Computed values

Au/InP junction, Au(001) on InP(001), with Ga_In at the interface, 2D concentration of 0.72×10¹⁴ atoms per cm²
functional: r2SCAN meta-GGA
remark: an idealized interface; this method failed its lab check on Si and Ge
impurity segregation energy (interface minus bulk InP): -0.01 eV
change in n-type Schottky barrier height (doped − undoped): 0.00 eV

Ni3Sn4/ZnTe(001)
functional: r2SCAN with HSE06 band edges
remark: this method failed its lab check
n-type barrier height: 1.45 eV
p-type barrier height: 0.50 eV

LaAl0.75Sc0.25O3/Ba0.5Pb0.5TiO3 on SrTiO3(001)
functional: a dielectric-dependent hybrid+SOC
band offset VBM(LaAl0.75Sc0.25O3) − VBM(Ba0.5Pb0.5TiO3): -1.059 eV
theoretical energy gap of LaAl0.75Sc0.25O3: 6.115 eV
theoretical energy gap of Ba0.5Pb0.5TiO3: 2.465 eV

γ′-Cu3Al(100)/tetragonal YPO4(110)
functional: r2SCAN+rVV10
shortest interatomic distance across the interface: 1.93 Å
interface dipole potential: 0.80 eV

germanium replacing silicon at the interface between TiSi(111) and Si(001), 2D concentration of 1.12×10¹⁴ atoms per cm²
functional: HSE06 hybrid DFT
remark: an idealized interface; the same calculation in r2SCAN failed its lab check
n-type Schottky barrier Φ_Bn: 0.50 eV
Schottky barrier height for holes: 0.65 eV

MgAg/4H-SiC(0001)
functional: r2SCAN meta-GGA
energy per unit interface area: 1.99 J m-2

CuAu(101)/LaScO3(001) (orthorhombic perovskite structure) interface
functional: r2SCAN+rVV10
interfacial spacing d: 1.94 Å

PdTe/Ge(110)
functional: r2SCAN meta-GGA
energy per unit interface area: 0.45 J m-2